Calculated properties

formula  system  functional  result
the transition state of the gas-phase ligand exchange MoHCl3 + SiH4 → MoH2Cl2 + SiH3Cl  triplet path  ωB97X-D3(BJ)  magnitude of the imaginary frequency 244 cm-1; Mo-Si distance (additional bond between the two reactants) 2.96 Å; Mo-Si Mayer bond order (additional bond between the two reactants) 0.28; total Hirshfeld charge on the first reactant's atoms 0.01 e; net spin population on the first reactant's atoms 1.94
transition state of the gas-phase abstraction Rh(C2H4)2(acac) + F → Rh(CH3C(O)CHC(CH2)O)(C2H4)2 + HF  doublet path; acac: acetylacetonate  ωB97X-D3(BJ)  magnitude of the imaginary frequency 1026 cm-1; Rh-F distance (additional bond between the two reactants) 2.33 Å; Rh-F Mayer bond order (additional bond between the two reactants) 0.34; total Hirshfeld charge on the first reactant's atoms 0.27 e; net spin population on the first reactant's atoms 0.93
transition state of the gas-phase abstraction Ir(Me-amd)(CO)2 + CH3 → Ir(CH3NC(CH3)NCH2)(CO)2 + CH4  doublet path; Me-amd: N,N'-dimethylacetamidinate  ωB97X-D3(BJ)  magnitude of the imaginary frequency 1561 cm-1; total Hirshfeld charge on the first reactant's atoms 0.03 e; net spin population on the first reactant's atoms 0.44
first transition state in the aqueous cleavage of the Sn-O bond of Sn(OH)3-OSn(OH)2CH3 (a cluster model of a tin-oxo resist) by H2O2 (keeping its O-O bond)  3 further explicit waters, etchant at 1 mol/L, a path on which the metal first binds the new group; at this point: Sn-O forms  B3LYP-D4/C-PCM  magnitude of the imaginary frequency 72 cm-1